First-principles data

Formula	Space group	Case	Method	Remark	Shortest Al–Al bond length at peak stress among bonds present in the unstrained crystal [angstrom]	Longest Al–Al bond length at peak stress (bonds as defined in the unstrained crystal) [angstrom]	Shortest Al–Sc bond length at peak stress among bonds present in the unstrained crystal [angstrom]	Maximum Al–Sc bond length at peak stress (bonds as defined in the unstrained crystal) [angstrom]
Al$_3$Sc	Pm$\bar{3}$m	L12 structure, P = 4 GPa held constant, [111] uniaxial tension, other stresses relaxed, stress and strain zeroed at the hydrostatic state	DFT-r2SCAN	past the first instability in r2SCAN	2.8	3.23	2.8	3.23